Within DFT-r2SCAN, a neutral B interstitial in MgPd2Cu (P4/mmm) (32-atom cell) is found to have a maximum displacement of a host atom from its unrelaxed position of 0.316 angstrom.

Neutral Hf(i) in La4HfZrO10 (Amm2) (48-atom cell) was studied in DFT-HSE06, where its maximum displacement of a host atom from its unrelaxed position equals 2.625 angstrom.

Neutral V(Si) (site 5 of 6) in GeSi6C6Sn (Cm) (28-atom cell) was studied in DFT-r2SCAN, where its maximum displacement of a host atom from its unrelaxed position equals 1.808 angstrom.

Neutral Ga(i) in In3Ga2AlAs6 (Pm) (24-atom cell) was studied in DFT-r2SCAN, where its maximum displacement of a host atom from its unrelaxed position equals 0.247 angstrom.

Neutral Xe(i) in orthorhombic perovskite BaPbO3 (30-atom cell) was studied in DFT-r2SCAN, where its maximum displacement of a host atom from its unrelaxed position equals 2.858 angstrom.

Within DFT-r2SCAN, neutral H(i) in Cd2Hg2Se3Te (P3m1) (32-atom cell) is found to have a maximum displacement of a host atom from its unrelaxed position of 0.743 angstrom.

Neutral Se(i) in Hg2Zn2Se3Te (P-4m2) (32-atom cell) was studied in DFT-r2SCAN (remark: doubtful: the cell, or its vacuum, may be too small for this result), where its maximum displacement of a host atom from its unrelaxed position equals 1.342 angstrom.

Within DFT-r2SCAN, neutral H(i) in antiperovskite Co3PdN (35-atom cell) is found to have a maximum displacement of a host atom from its unrelaxed position of 0.027 angstrom.